Computed values

amorphous SiO2 with 4.1 OH per nm², band of the Si-O stretch of OH bonded to Si (mixed with the bend of OH bonded to Si; motion of the slab's own bonds; the higher in wavenumber of 2 such; one mode per cell) at the reacting site after the step O-H* + SiH3(NiPr2) → O-SiH3* + HNiPr2, 1.5 nm² cell by DFT-PBEsol (remark: not checked against measurements; one small patch, and a learned potential made the glass; the product may have lower forms) => infrared intensity (per cell, field normal to the surface) 1.4 km/mol